Calculated properties

Calculations on Mn3Ga2Al (Cmmm) with LDA yield an electronic density of states near the Fermi level (within about 0.2 eV) of 0.568 states/eV per atom, an electron spin polarization in an energy window around E$_F$ of -28.26 % and a maximum site-projected spin moment of 2.411 Bohr magnetons.